Computed values

Formula	Functional	net change in energy since the start [eV]
SiO2: α-quartz with 1 O, 1 P and 3 H added, and 1 Si removed, in charge state +1, structure 0d1556	PBEsol	-1.26
MgO: MgO with 1 C, 1 O and 3 H added, and 1 Mg removed, in charge state +1, structure e3c2f1	PBEsol	-0.26
HfO2: monoclinic HfO2 with 1 N and 1 O added, in charge state −1, structure 76c8a5	PBEsol	0.56
Si: the Si(001) surface with 1 B and 2 Ga added, structure cb8ce5	PBEsol	-0.14